Computed values

When HoP5O14 (C2/c) is calculated with r²SCAN shifted to the HSE06 gap, the long-wavelength limit of the optical refractive index n∞ is 1.60, the optical permittivity ε_opt is 2.55, the RI at 589 nm is 1.61, the double refraction at long wavelengths is 0.028, the birefringence (λ = 589 nm) is 0.029 and the νd is 82.
We ran r²SCAN+rVV10 shifted to the HSE06 gap on Cs2MgCd2Te4 (#12) and found that its long-wavelength limit of the optical refractive index n∞ is 2.45, its optical permittivity ε_opt is 6.02, its RI at 589 nm is 2.68, its double refraction at long wavelengths is 0.102, its birefringence (λ = 589 nm) is 0.168 and its photon energy hν at the 1 per micron onset of direct absorption is 2.56 eV.
We ran r²SCAN shifted to the HSE06 gap on TlCuF5 (#15) and found that its long-wavelength limit of the optical refractive index n∞ is 1.70, its optical permittivity ε_opt is 2.91, its RI at 589 nm is 1.77, its double refraction at long wavelengths is 0.273, its birefringence (λ = 589 nm) is 0.346 and its νd is 13.
We ran r²SCAN shifted to the HSE06 gap on PbRu2O6 (P-31m) and found that its long-wavelength limit of the optical refractive index n∞ is 3.17, its optical permittivity ε_opt is 10.0, its RI at 589 nm is 4.57, its double refraction at long wavelengths is 0.371, its birefringence (λ = 589 nm) is 1.388 and its photon energy hν at the 1 per micron onset of direct absorption is 1.64 eV.
When La3ScS6 (#58) is calculated with r²SCAN shifted to the HSE06 gap, the long-wavelength limit of the optical refractive index n∞ is 2.62, the optical permittivity ε_opt is 6.89, the RI at 589 nm is 2.86, the double refraction at long wavelengths is 0.022, the birefringence (λ = 589 nm) is 0.045 and the photon energy hν at the 1 per micron onset of direct absorption is 2.11 eV.
We ran r²SCAN+U shifted to the HSE06 gap on CsMnF4·2H2O (C2/c) and found that its long-wavelength limit of the optical refractive index n∞ is 1.48, its optical permittivity ε_opt is 2.18, its RI at 589 nm is 1.49, its double refraction at long wavelengths is 0.065, its birefringence (λ = 589 nm) is 0.069 and its νd is 62.
When SnF4 (#68) is calculated with r²SCAN+rVV10 shifted to the HSE06 gap, the long-wavelength limit of the optical refractive index n∞ is 1.57, the optical permittivity ε_opt is 2.46, the RI at 589 nm is 1.58, the double refraction at long wavelengths is 0.066, the birefringence (λ = 589 nm) is 0.070 and the νd is 59.
When Li4IBr2Cl (Pmn21) is calculated with r²SCAN+rVV10 shifted to the HSE06 gap, the long-wavelength limit of the optical refractive index n∞ is 1.70, the optical permittivity ε_opt is 2.91, the RI at 589 nm is 1.73, the double refraction at long wavelengths is 0.009, the birefringence (λ = 589 nm) is 0.010 and the νd is 37.
We ran r²SCAN+rVV10 shifted to the HSE06 gap on BaYAgS3 (#11) and found that its long-wavelength limit of the optical refractive index n∞ is 2.38, its optical permittivity ε_opt is 5.65, its RI at 589 nm is 2.52, its double refraction at long wavelengths is 0.034, its birefringence (λ = 589 nm) is 0.042 and its photon energy hν at the 1 per micron onset of direct absorption is 2.56 eV.
We ran r²SCAN+U shifted to the HSE06 gap on YFeO3 (#167) and found that its long-wavelength limit of the optical refractive index n∞ is 2.18, its optical permittivity ε_opt is 4.76, its RI at 589 nm is 2.26, its double refraction at long wavelengths is 0.094, its birefringence (λ = 589 nm) is 0.099 and its νd is 20. Experimentally, YFeO3 (Pnma) has a size of the birefringence of 0.034 (single crystal, n_a - n_b, light along c, wavelengths 1100-1800 nm; later compensator data somewhat smaller, polarization rotation spectrum).
When RbAcHgO3 (#11) is calculated with r²SCAN shifted to the HSE06 gap, the long-wavelength limit of the optical refractive index n∞ is 1.86, the optical permittivity ε_opt is 3.45, the RI at 589 nm is 1.90, the double refraction at long wavelengths is 0.242, the birefringence (λ = 589 nm) is 0.274 and the νd is 25.
When K2MnCl2F2 (#139) is calculated with r²SCAN+U shifted to the HSE06 gap, the long-wavelength limit of the optical refractive index n∞ is 1.58, the optical permittivity ε_opt is 2.51, the RI at 589 nm is 1.60, the double refraction at long wavelengths is 0.043, the birefringence (λ = 589 nm) is 0.046 and the νd is 55.